r²SCAN run on LiAc2BiO6 [P2_1/c] finished: formation enthalpy = -2.57 eV per atom